Calculated properties

crystal  space group  system  theory  remark  weakest principal silicon-29 hyperfine coupling [MHz]  ²⁹Si A-tensor principal component of second-largest magnitude [MHz]  ²⁹Si principal hyperfine coupling constant of largest magnitude [MHz]
4H-SiC  P63mc  vanadium (V, which isn't a vacancy) on Si's site next to interstitial C, 4H polytype, charge +1, spin 1, on the quasi-cubic site of Si, about C3v symmetry, nucleus: Si with 4 C at 1.85 to 1.90 Å, 3.21 Å from the atom with the most spin, mean of 6 alike  hybrid DFT (HSE06)  the ground state is unsure; the isotropic part lacks core polarization  -7.22  -7.32  -8.59
Si  -  sulfur-indium pair (S_{Si}–In_{Si}), charge 0, spin 1/2, about C3v symmetry, nucleus: Si with 4 Si at 2.35 to 2.36 Å, 5.86 Å from the atom with the most spin, mean of 3 alike  hybrid DFT (HSE06)  probably depends on the cell's size; the isotropic part lacks core polarization  -16.0  -16.1  -17.0
α-quartz O₂Si  -  sodium-gallium pair (Naᵢ–Ga_{Si}), charge +1, spin 1/2, about C1 symmetry, nucleus: Si with 4 O at 1.59 to 1.70 Å, 1.7 Å from the atom with the most spin  hybrid DFT (HSE06)  HSE06, which gave the structure, may spread the hole too far; the isotropic part lacks core polarization  28.2  29.7  30.6